Crystal  Space group  System  Functional  Volume per atom [Å3/atom]
Ti2TaNbCu8  #12  biaxially strained by -2% in the (010) plane  PET-OMAD-S (machine-learned potential)  12.7